Computed values

Compound  Space group  Functional  Formation energy [eV/atom]
tetragonal GeNi5P  No. 123  GGA-PBEsol  -0.46
cubic SbTi6Zn  No. 200  r²SCAN  -0.26
tetragonal CaFe2P2  No. 139  r²SCAN  -0.76
trigonal Cu8Mg3Zr  No. 156  r²SCAN  -0.14
tetragonal LiRh3Sc2  No. 123  r²SCAN  -0.77
triclinic La7O30Ta3W4  No. 2  HSE  -3.05
orthorhombic Ga3Sc2Zn3  No. 47  r²SCAN  -0.46
trigonal HfLi2N2  No. 164  r²SCAN  -1.37
cubic BeTe4Zn3  No. 215  HSE06+D3  -0.49
trigonal LaOSn  No. 164  HSE  -2.03
YCrO4F  P21/c  r²SCAN  -2.86
triclinic CrO7P2Zn  No. 2  HSE  -2.19
orthorhombic AgBaPb4  No. 63  r2SCAN+rVV10  -0.29
monoclinic Ag8FeS8Sb7  No. 8  r2SCAN+rVV10  -0.04
monoclinic Cu6LiZn3  No. 11  r²SCAN  -0.08
Bi8IrSi7O28  P1  r²SCAN  -2.06
tetragonal BiScZr2  No. 82  r2SCAN+rVV10  -0.40
orthorhombic GaNdTe2  No. 26  r2SCAN+rVV10  -1.13
ZnBe2S3  Cmc21  r2SCAN+rVV10  -1.14
monoclinic BeCuGaSe3  No. 9  HSE  -0.71
orthorhombic GeSe2Sr  No. 26  r2SCANh  -1.29
antiperovskite CuFe3N  -  r²SCAN  0.00
CaMg4Au2  P42/mnm  r²SCAN  -0.52
MgVO3  Pnma  r2SCAN+U  -2.67